Simulation summary

Crystal & Space group & System & Method & Remark & Result \\
\hline
hydroxylated α-cristobalite SiO2(101) (single silanols, 4.9 OH/nm²) & - & O atom (in a molecule with no bond to the surface; bonded to H and O; accepting an H bond from O) of intact adsorbed H2O2, 0.61 nm⁻² coverage & HSE06 ΔSCF on r2SCAN+rVV10 geometries & not checked against measurements; less sure, as electrons probably drifted into a level that the hole pulls down & O 1s core-level shift (CLS) referenced to the O with H and O as bonded neighbors in isolated gas-phase H2O2 0.10 eV \\
C1 (fluorite) AuAl2(110) with one F* adsorbate per cell & - & slab cell with in-plane area A = 153 Å^2 & r2SCAN + Boltzmann transport & this method missed its lab check on pure metals; the bare face reconstructs in this cell & diffuse scattering fraction 1 - p (0 for specular scattering) 0.398; resistivity increase due to surface scattering times film thickness, per surface, for thick films, averaged over the direction of current flow 7.06 μΩ cm nm; (ρ − ρ_bulk)·d per surface of a thick film, current parallel to [1-10] 5.40 μΩ cm nm; (ρ − ρ_bulk)·d per surface of a thick film, current parallel to [001] 8.68 μΩ cm nm; diffuse electron scattering cross section per defect 17.4 Å²; Δ(ρt)/nd with nd in nm⁻² (clean surface as reference) 3.09 μΩ cm nm \\
BAs & F-43m, cubic & slip by 1/2[1-10] on (111), glide set & LDA on r2SCAN geometries & not checked against measurements & unstable stacking fault energy γ_usf with in-plane relaxation also allowed 2448 mJ/m² \\
Si(001)-(2×1) with no spectator adsorbates around the reaction site & - & reaction SiH3* → SiH2* + H* (decomposition of an adsorbed fragment; the group's H moves to a surface Si atom that is three or more bonds from its site, and its Si atom bonds to a surface Si atom that is two bonds from its site) at the two atoms of one dimer (Si-SiH3 and Si-H), lateral cell area of 2.36 nm² & r2SCAN+rVV10 & a bare dimer is flat rather than buckled in some state & ZPE contribution to the activation energy -0.10 eV; difference in zero-point energy between products and reactants (products minus reactants) 0.02 eV \\